We ran SevenNet-l3i5 (machine-learned potential) on tetragonal LiAgSnN2 [P-4m2] and found that its formation energy from the elements is 0.28 eV per atom.
We ran DFT (PBEsol) on MgAl2PbO6 [R3] and found that its formation energy from the elements is -2.38 eV per atom.
We ran DFT (PBEsol) on tetragonal Hf8NiAg3 [P4/mmm] and found that its formation energy from the elements is -0.19 eV per atom.
We ran PET-OMat-S (machine-learned potential) on monoclinic Zr2TiWN4 [C2/m] and found that its formation energy from the elements is -1.33 eV per atom.
We ran RPA@r2SCAN on V3Cr2 [R-3m] and found that its formation energy from the elements is -0.05 eV per atom.
We ran HSE06 hybrid DFT on tetragonal AuCd2GaS4 [I-42m] and found that its formation energy from the elements is -0.59 eV per atom.
When triclinic Cs2Cu2ZrTe4 [P1] is calculated with r2SCAN meta-GGA, the formation energy from the elements is -0.82 eV per atom.
When Zn8S6TeSe [Pm] is calculated with r2SCAN meta-GGA, the formation energy from the elements is -0.89 eV per atom.
We ran r2SCAN meta-GGA on hexagonal ZrIrSi [P-62m] and found that its formation energy from the elements is -1.03 eV per atom.
When trigonal WTi2SiC4 [P3m1] is calculated with HSE06 hybrid DFT (remark: doubtful: it includes the strain energy of another functional's geometry), the formation energy from the elements is 0.01 eV per atom.
We ran r2SCAN meta-GGA on tetragonal Fe6CoPt2Ni [P4mm] and found that its formation energy from the elements is -0.18 eV per atom.
When Ta6WSi [Pm-3] is calculated with optB88-vdW, the formation energy from the elements is -0.10 eV per atom.
We ran PET-MAD-S 1.6 (machine-learned potential) on trigonal Hf3NbC2Si2 [P-3m1] (P-3m1 chemical order, 0% hetero-pairs) and found that its formation energy from the elements is -0.80 eV per atom.
When monoclinic CsCrAs2S7 [C2] is calculated with HSE06 hybrid DFT (remark: not the ground state), the formation energy from the elements is -0.53 eV per atom.
We ran HSE06 hybrid DFT on VPdGa [P63/mmc] (remark: not the ground state; doubtful) and found that its formation energy from the elements is -0.39 eV per atom.
When tetragonal MnNi2Al3 [P4/mmm] is calculated with HSE06 hybrid DFT (remark: not the ground state; doubtful), the formation energy from the elements is -0.53 eV per atom.
We ran r2SCAN meta-GGA on Sr8NbRuO12 [R-3] and found that its formation energy from the elements is -2.87 eV per atom.
When InCoS2 [P63/mmc] is calculated with MACE-MPA-0 (machine-learned potential), the formation energy from the elements is -0.29 eV per atom.
We ran r2SCAN meta-GGA on cubic YbCu2 [Fd-3m] (remark: doubtful: two programs disagree under PBEsol) and found that its formation energy from the elements is -0.27 eV per atom.
When orthorhombic Ba2GaSn2 [Cmc21] is calculated with PET-MAD-S 1.6 (machine-learned potential), the formation energy from the elements is -0.60 eV per atom.
When rhombohedral FeRh4Si2 [R-3m] is calculated with DFT-LDA, the formation energy from the elements is -0.56 eV per atom.
We ran DFT-LDA on cubic Zr6AgAu [Pm-3] (remark: doubtful: it includes the strain energy of another functional's geometry) and found that its formation energy from the elements is -0.22 eV per atom.
We ran optB88-vdW on PbCd6S7 [R3m] (remark: doubtful: it includes the strain energy of another functional's geometry) and found that its formation energy from the elements is -0.74 eV per atom.
We ran r2SCAN meta-GGA on orthorhombic AgZnTe2 [Amm2] (remark: doubtful: it includes the strain energy of another functional's geometry) and found that its formation energy from the elements is -0.23 eV per atom.